DFT results

1. GaAgAu2Ba(100) surface (space group I-4m2), 8.9 Å film: DFT-r2SCAN E_surf 0.75 J/m^2
2. SnCu2Ca2(010) surface (space group C2/c), 11.2 Å film: DFT (LDA) (remark: doubtful: it includes the strain energy of another functional's geometry) E_surf 0.95 J/m^2
3. thallium hexachloroplatinate (Tl2PtCl6) (space group Fm-3m), (111) surface, 5.6 Å film: PET-OMat-S (machine-learned potential) E_surf 0.03 J/m^2
4. Cu4Ni5(001) surface (space group I4/mmm), 5.2 Å film: MEAM (force field) E_surf 1.62 J/m^2
5. hexagonal magnesium diboride(10-11) surface, 6.3 Å film: DFT-PBEsol E_surf 2.11 J/m^2
6. Sc2Te3 (space group R-3), (11-20) surface, 10.6 Å film: r2SCAN+SOC (remark: doubtful: it includes the strain energy of another functional's geometry) E_surf 0.56 J/m^2
7. RbCl2F(110) surface (space group P4/mmm), 8.4 Å film: DFT-PBEsol E_surf 0.09 J/m^2
8. AlInCu2S2Se2(100) surface (space group C2), 8.3 Å film: DFT (LDA) (remark: doubtful: it includes the strain energy of another functional's geometry) E_surf 1.04 J/m^2
9. Zn2Pd8As(001) surface (space group Immm), 6.6 Å film: r2SCAN+SOC (remark: doubtful: it includes the strain energy of another functional's geometry) E_surf 1.43 J/m^2
10. PdTa4(001) surface (space group Fmmm), 11.1 Å film: DFT-HSE06 (remark: doubtful: it includes the strain energy of another functional's geometry) E_surf 2.61 J/m^2
11. Al6AuLa2Ge4(10-11) surface (space group R-3m), 11.0 Å film: DFT-PBEsol E_surf 1.10 J/m^2
12. SrO2 (space group C2/c), (010) surface, 3.8 Å film: mBEEF (remark: doubtful: it includes the strain energy of another functional's geometry) E_surf 0.84 J/m^2
13. CrMo3Nb4(110) surface (space group P4/mmm), 4.5 Å film: PBEsol+SOC E_surf 2.79 J/m^2
14. InGeO3(10-10) surface (space group P-31m), 18.5 Å film: DFT-r2SCAN E_surf 1.15 J/m^2
15. Ag5Pd2La4(100) surface (space group P2/m), 7.4 Å film: DFT-HSE06 (remark: doubtful: it includes the strain energy of another functional's geometry) E_surf 1.02 J/m^2
16. ZnAu2Ni(110) surface (space group P4mm), 6.0 Å film: DFT-PBEsol E_surf 1.38 J/m^2
17. TaMn2Ge (space group Fm-3m), (110) surface, 4.2 Å film: CHGNet 0.3.0 (machine-learned potential) E_surf 1.13 J/m^2
18. Ni5Pd(10-10) surface (space group P-62m), 3.8 Å film: DFT-HSE06 (remark: doubtful: it includes the strain energy of another functional's geometry) E_surf 1.64 J/m^2
19. VRh (space group P4/mmm), (110) surface, 21.0 Å film: BEEF-vdW (remark: doubtful: it includes the strain energy of another functional's geometry) E_surf 2.52 J/m^2
20. GaPt3Sc4(11-20) surface (space group R-3m), 6.9 Å film: DFT-HSE06 (remark: doubtful: it includes the strain energy of another functional's geometry) E_surf 1.24 J/m^2
21. CrW4Ta3(110) surface (space group P4/mmm), 6.7 Å film: DFT-PBEsol E_surf 3.27 J/m^2
22. Au8PdMg2(001) surface (space group C2/m), 12.4 Å film: DFT-PBEsol E_surf 1.28 J/m^2
23. InAu2Zr3(101) surface (space group P4/mmm), 12.0 Å film: PET-OMAD-S (machine-learned potential) E_surf 1.63 J/m^2
24. VRu2Ga (space group Fm-3m), (110) surface, 8.4 Å film: DFT-HSE06 (remark: doubtful: it includes the strain energy of another functional's geometry) E_surf 2.91 J/m^2